Calculated properties

Crystal  Symmetry  Theory  Bulk modulus [GPa]  expt.
Cr2GaC  P63/mmc  r2SCAN  145  bulk modulus = 188 GPa (MAX phase)
GdNiC2  Amm2  r2SCAN  161  -
V2Ru3Si  Cmmm  r2SCAN  262  -
Co9Ge4H2  Fmm2  r2SCAN  153  -
Rb2TiO3  Cmce  r2SCAN  35  -
CuNi2Mn3(PO4)6  R3  r2SCAN  130  -
Rh3HgPbS2  R-3m  r2SCAN  95  -
Zr4ON  P-3m1  r2SCAN  170  -
K4CoMo3O12  P-1  r2SCAN+U  28  -
Ca2Sb2S5  P21/c  r2SCAN+rVV10  38  -
InGaSeS  P-3m1  r2SCAN+rVV10  32  -
GeV2O7  Pa-3  r2SCAN  62  -
LaMgGa  P-62m  PBEsol  54  -
Fe3Rh  P4/mmm  r2SCAN  203  -
NaSn2P2  R-3m  r2SCAN+rVV10  47  -
Y3Rh4Hg  R-3m  PBEsol  132  -
Li2Ta4O11  R-3c  r2SCAN  170  -
NaPaO3  Pm-3m  r2SCAN  144  -
PbS2  R-3m  r2SCAN+rVV10  34  -
dolomite CaMg(CO3)2  -  r2SCAN  99  bulk modulus = 94 GPa (dolomite)
Cd3BeTe4  I-42m  r2SCAN+rVV10  47  -
Ba5GeBr5  C2/m  r2SCAN  20  -
Mg3FeAl3Ge2  P-62m  r2SCAN  76  -
Mg2HgZn2Se5  Cmc21  r2SCAN+rVV10  57  -